Simulation summary

* elementary step cyclo[C(CHCH3)CHCHCHCHCH]* → cyclo[C(CHCH2)CHCHCHCHCH]* + H* on the Ru(10-11) surface: harmonic transition-state theory on optB88-vdW//rev-vdW-DF2 (remark: the same calculation in rev-vdW-DF2 missed its lab check on barriers) log10(k_1/s⁻¹), forward step, T = 200 °C 8.9, log10(k_1/s⁻¹), forward step, T = 300 °C 9.6, log10(k_1/s⁻¹), forward step, T = 400 °C 10.1, lg(k_rev/s⁻¹) at 300 °C, site-normalised, unit coverages 5.4
* polar orthorhombic (Pca21) Hf0.5Zr0.5O2 with Y on 12.5% of the cation sites and compensating vacancies on 3.12% of the O sites, stress-free, one quasi-random Hf14Zr14Y4O62 cell, single domain, axis 1 the long one and 3 along the polarization as counted from fluorite: DFT-r2SCAN (remark: not checked against measurements; functionals disagree widely) piezoelectric tensor component e33 -0.53 C m⁻²
* amorphous 1:1:4 indium-gallium-zinc oxide, O atom (neighbours Ga at 1.83 Å (which has 4 O), Zn at 2.00 Å (4 O), Ga at 2.07 Å (5 O), Zn at 2.07 Å (5 O)), no defects, quench no. 2, restructured to lower energy, spectral broadening 1 eV, energy calibration based on the experimental peak position of ZnO: LAK with a full core hole on r2SCAN geometries (remark: such values missed their lab check; a learned potential made the glass) O K-edge onset energy (σ = 0.25 Mb) 532.60 eV, O K-edge XAS centroid (528–548 eV) 538.85 eV, oxygen K-edge absorption peak energy (1st of 3 peaks) 534.7 eV, energy of the 2nd of 3 maxima in the oxygen K-edge X-ray absorption spectrum 541.0 eV, E_peak (O K-edge absorption, peak 3 of 3) 545.1 eV
* P21/c-phase Hf0.5Zr0.5O2 with 6.25% of cation sites La, 6.25% of cation sites Sc and 3.12% of O sites vacant to compensate charge, fully relaxed, single Hf14Zr14La2Sc2O62 SQS: DFT-HSE06 (remark: not checked against measurements) smallest pseudocubic lattice constant 5.178 Å, pseudocubic lattice parameter b_pc, with a_pc ≤ b_pc ≤ c_pc 5.209 Å, longest cell edge in the pseudocubic setting 5.313 Å
* reaction SiOCH(CH3)2* → CH3CH(CH3)O* + Si* on Si-terminated C54-TiSi2(111): harmonic transition-state theory on r2SCAN+rVV10//rev-vdW-DF2 (remark: the same calculation in rev-vdW-DF2 missed its lab check on barriers) log10(k_1/s⁻¹), forward step, T = 200 °C 1.8, log10(k_1/s⁻¹), forward step, T = 300 °C 3.6, log10(k_1/s⁻¹), forward step, T = 400 °C 4.9
* amorphous In-Ga oxide (In:Ga = 3:1), In atom (bonded to 5 O and 1 H; to 6 O without the defect; 2.25 Å from the defect) at an O vacancy holding two H (charge +2; as one H on metal and a hydroxyl; the missing O was bonded to 3 In; nearest metals In at 1.8 Å, In at 2.2 Å, In at 2.3 Å, In at 3.7 Å and In at 3.7 Å): HSE06 on r2SCAN geometries (remark: such values missed their lab check, which had only other elements; a learned potential made the glass; the sign means little, as η is near 1) C_Q (e²qQ/h) of ¹¹⁵In -150 MHz
* charge-compensated Sr-doped tetragonal ZrO2 (P42/nmc) with Sr on 3.12% of cation sites and vacancies on 1.56% of O sites, on a (111) polar-phase template at -3% epitaxial strain, in its own energetically favored orientation, one Zr31SrO63 quasirandom configuration: r2SCAN+rVV10 (remark: not checked against measurements; the tetragonal cell is distorted, and is tetragonal only on average) mean optical dielectric constant 4.89
* gas-phase dissociative ionization e⁻ + IrCp(CO)(OH2) → IrCp(CO)⁺ + H2O + 2 e⁻: r2SCAN-D4//ωB97X-D3(BJ) (remark: not checked against measurements) 0 K thermochemical limit for the reaction 7.84 eV
* pristine monoclinic HfO2(-111), ligand transfer O* + MoF6 → O-MoF5* + F*, which hands F to a top Hf atom (originally bonded to 6 O), in-plane supercell area: 1.31 nm2: transition-state theory on RPBE//r2SCAN+rVV10 (remark: not checked against measurements; a higher saddle may lie on the way) log10 of the kinetic constant in s⁻¹ for the adsorbed molecule passing over the barrier at 150 °C 10.3, log10 of the kinetic constant in s⁻¹ for the adsorbed molecule passing over the barrier at 250 °C 10.7, log10 of the kinetic constant in s⁻¹ for the adsorbed molecule passing over the barrier at 350 °C 11.1
* bare (-111) surface of monoclinic ZrO2, surface Zr atom (bonded to 6 O, and to O of the adsorbate; 0.8 Å below the adsorbate-free surface's top heavy atom; one of 2 alike) beside intact adsorbed HCOOH, coverage 0.75 × 10¹⁴ cm⁻²: r2SCAN on r2SCAN+rVV10 geometries (remark: at best metastable, as a reacted form is lower) ground-state Bader charge of Zr 2.64 e, Bader charge on Zr in the core-hole state, including the charge of the hole 2.70 e, range (max − min) of Zr 3d5/2 shifts over like atoms in the initial-state approximation 0.13 eV
* disordered RuO2 on Ru(0001) with an OH density of 3.8 nm⁻² (ruthenium native-oxide model), reaction OH* + aniline → NHPh* + H2O, cell footprint 1.57 nm², gas pressure set to 10 Pa: transition-state theory on rev-vdW-DF2//r2SCAN+rVV10 (remark: not checked against measurements; its electronic state is in doubt; one patch of a glass that a learned potential made) E_a for desorption of the gaseous product (Arrhenius, 250 °C) 0.71 eV, log10 k_des (k_des in s⁻¹) for the gaseous product at 250 °C 10.2
* B2 LuMg: DFT-r2SCAN lattice parameter a 3.717 Å [experiment: a = 3.727 Å (CsCl type, 298 K)]
* amorphous Ga-Zn mixed oxide with a molar Ga-to-Zn ratio of 2:1, Ga atom (bonded to 4 O at 1.83 to 1.95 Å), quenched sample no. 1, free of defects: HSE06 on r2SCAN geometries (remark: such values missed their lab check; a learned potential made the glass; the sign means little, as η is near 1) ⁷¹Ga quadrupolar coupling constant C_Q 21.2 MHz
* Hf0.5Zr0.5O2 + 12.5 at.% Fe (cation basis), orthorhombic Pbca, antipolar, with 3.12% of O sites empty to balance the dopant charge, fully relaxed, single Hf14Zr14Fe4O62 SQS: DFT (LDA) (remark: not checked against measurements) relative energy with respect to the ferroelectric Pca2_1 phase -2.7 meV per formula unit
* single oxygen atom substituted into the platinum lattice 4.6 Å beneath the (111) face, structural relaxation displaces oxygen from the site: rev-vdW-DF2 height of O relative to the top atomic plane of the clean surface -4.10 Å, off-site relaxation distance of oxygen 1.30 Å, shortest O–Pt distance 2.00 Å, Bader charge of the oxygen atom -0.67 e, largest atomic displacement in the host lattice 0.27 Å
* homogeneous gas reaction in which Pt(CH3)2 oxidatively adds HCl to afford PtH(CH3)2Cl: r2SCAN-D4 on a saddle from the learned potential OrbMol-v2 (remark: not checked against measurements; DFT didn't confirm this saddle) relative electronic energy of the singlet TS for step 2 of 2 (separated reactants taken as zero) -64.3 kJ mol⁻¹
* removal of one neutral chlorine atom from gaseous ZrClBr2⁻ to leave ZrBr2⁻: ωB97M-V//ωB97X-D3(BJ) (remark: not checked against measurements; a ground state's spin is unsure) 0 K dissociation energy 5.10 eV
* H interstitial in a stack of amorphous HfO2 between two TiN(111) electrodes with 5.2 more O per nm², interface #1, 0.9 Å from the electrode's outermost atomic layer, 8.6×10¹³/cm²: DFT-HSE06 (remark: one site in one model; includes a wider rearrangement of the stack; run without spin; only its sign was checked against measurements) change in the barrier to electrons at the gate electrode (positive when the effective work function goes up) 0.32 eV
* gas-phase dissociation Ru(acac)3⁻ → Ru(acac)2 + acac⁻, acac: acetylacetonato: ωB97M-V//ωB97X-D3(BJ) (remark: not checked against measurements) 0 K dissociation energy 2.16 eV
* ion-pair production in the gas phase (e + IrCl2Br2 → IrClBr2⁺ + Cl⁻ + e): CCSD(T)//ωB97X-D3(BJ) (remark: not checked against measurements; a ground state's spin is unsure) 0 K thermochemical limit for the reaction 7.95 eV
* hexagonal magnesium diboride, at the r2SCAN equilibrium geometry: PBEsol + Boltzmann transport with a constant mean free path (remark: the same calculation in r2SCAN missed its lab check) effective carrier density derived from the magnitude of the averaged Hall coefficient at 295 K 6.86 ×10²² cm⁻³, Hall mobility per nm of mean free path at 295 K 1.01 cm²/(V s)
* gaseous PbOF, name: fluorooxolead: binary-encounter-Bethe (BEB) theory on Hartree-Fock orbitals with an ωB97M-V threshold (remark: not checked against measurements; too low, as an outer core shell is left out) σ_max (total electron-impact ionization) 5.64 Å², electron energy E_max at peak ionization cross section 88 eV
* a-InGaZnO4 (cooling rate 270 K/ps), In atom (neighbours O at 2.13, 2.18, 2.19, 2.21 and 2.22 Å; nearest metal Zn at 3.12 Å; 2.1 Å from the defect) at an O vacancy (charge +1; the missing O was bonded to 1 In, 1 Ga and 2 Zn; nearest metals Ga at 1.8 Å, In at 2.1 Å, Zn at 2.3 Å, Zn at 2.5 Å and In at 3.6 Å): LAK on r2SCAN geometries (remark: a learned potential made the glass; this form is never the stable one in HSE06) integrated s spin density within the atom's PAW sphere 0.022 electrons, spin-up minus spin-down p occupancy of the atom's PAW sphere 0.025 electrons, on-site d spin population (PAW sphere) 0.010 electrons
* interstitial H near the interface of SiO2 on the polar faces of GaN, 3.4 Å into the amorphous SiO2 from interface 2, the N face, (000-1), of GaN against SiO2, bonded to 1 O at charge +1, bonded to 1 Ga at charge -1: DFT-HSE06 (remark: one site in one model; shallow levels aren't counted; includes a wider rearrangement of the stack) equilibrium trap charge state with the Fermi level at E_v of GaN 1 e, q(E_F = E_CBM), GaN -1 e
* V3Si in the amorphous state, quenched from the melt: DFT-PBEsol (remark: a learned potential made the glass) mass-to-volume ratio m/V 5.75 g/cm3, volume change from the Pm-3n crystal with as many atoms (uncertain by 0.5 points or more) 4 %
* Si-terminated fluorite CoSi2(100) under a thin melt-quenched Al2O3 layer, areal atomic density of layer 49 nm⁻², 2 samples averaged, 113 Å² periodic surface cell: DFT-r2SCAN (remark: a learned potential made the layer; the bare face reconstructs in this cell) average Si-Al bonding distance, added atoms to substrate atoms 2.56 Å, average Si-O bonding distance, added atoms to substrate atoms 1.67 Å
* the gas-phase dissociation VCl3(SH)⁺ → VCl3 + SH⁺: ωB97M-V//ωB97X-D3(BJ) (remark: not checked against measurements; unsure, as CCSD(T) disagrees) 0 K dissociation energy 3.15 eV
* CO adsorbed on 4H-SiC(0001), with one OH on each top Si atom, coverage 1.02 per nm², intact: rev-vdW-DF2//r2SCAN+rVV10 (remark: not checked against measurements; an idealized termination) adsorption energy E_ads (negative = exothermic) -0.12 eV
* formation of NH2* and OH* from NH3* and O* on the nitrogen-terminated (10-11) facet of ε-TaN: r2SCAN+rVV10//rev-vdW-DF2 (remark: not checked against measurements) surface reaction energy ΔE, each adsorbate in its own cell -0.16 eV
* Si–H bond cleavage in Si(OH)3-H by HF2⁻ in aqueous solution, 3 additional explicit H₂O, etchant at 1 mol L⁻¹, associative reaction path: LC-ωPBE-D3(BJ)/SMD//B3LYP-D4 (remark: this method missed its lab check) complexation free energy at 25 °C (reactant complex minus separated reactants) 9.8 kJ mol⁻¹, Gibbs free energy of the first transition state (Si-F bond formation and H transfer) relative to the separated reactants at 25 °C 49.2 kJ mol⁻¹, free energy of the adduct intermediate relative to the isolated reactants at 25 °C 29.5 kJ mol⁻¹, Gibbs energy change from the separated reactants to transition state 2 (Si–H bond scission accompanied by hydrogen transfer) at 25 °C 63.9 kJ mol⁻¹, relative Gibbs energy of the post-reaction complex (25 °C, separated reactants as zero) -80.0 kJ mol⁻¹
* gas-phase reaction GaH2I → GaH2 + I: CCSD(T)//PBE0-D3(BJ) (remark: not checked against measurements) BDE_298 321.1 kJ mol⁻¹
* YB4 (P4/mbm), r2SCAN structure: DFT-PBEsol G/A (ballistic) across (001) 0.328 ×10¹⁵ S/m², G/A (ballistic) across (100) 0.205 ×10¹⁵ S/m², G/A (ballistic) across (110) 0.200 ×10¹⁵ S/m², G/A (ballistic) across (101) 0.297 ×10¹⁵ S/m², G/A (ballistic) across (111) 0.278 ×10¹⁵ S/m²